SevenNet-0 (machine-learned potential) gives PbGe3Sn2S2Se4 in Amm2 (remark: doubtful: the cell and its end members may not have kept one structure) a mixing energy relative to Pb<sub>2</sub>SnSSe<sub>2</sub> and Ge<sub>2</sub>SnSSe<sub>2</sub> in the I4mm structure of -7.498 meV/atom.
hybrid DFT (HSE06) gives Ge1 Pb1 S1 Se2 Sn1 in Amm2 (remark: doubtful: it includes the strain energy of another functional's geometry) a mixing energy relative to Pb<sub>2</sub>SnSSe<sub>2</sub> and Ge<sub>2</sub>SnSSe<sub>2</sub> in the I4mm structure of 18.62 meV/atom.